First-principles data

[PET-OMat-S (machine-learned potential)] B2NP (space group P3m1), +3% uniaxial strain along [0001], other dimensions held (remark: without LO-TO splitting): top optical phonon = 865 cm⁻¹
[DFT-LDA] Al2NP (space group P3m1), -0.5% biaxial strain in the (0001) plane (remark: without LO-TO splitting): top optical phonon = 651 cm⁻¹